DFT results

Task: estimate the r2SCAN+rVV10 result for CsAcS2(11-20) (R3m) (6.6 Å film).
Answer: specific surface energy 0.75 J m-2